Computed values

| Formula | Symmetry | Case | Method | Remark | dΔE_f/dε for (001) in-plane biaxial strain (positive in tension), q = -3, ε$_F$ = 0 at the VBM [meV/%] | dE^f/dε under [100] uniaxial tension, charge state -3, E$_F$ = E$_V$ [meV/%] |
|---|---|---|---|---|---|---|
| monoclinic HfO2 | P21/c | Ca on Hf's site next to Ta on Hf's site, in its lowest form at each charge | DD-r2SCAN | the pair may not be bound; the supercell may bias an open shell's anisotropy; not checked against measurements | -252 | -201 |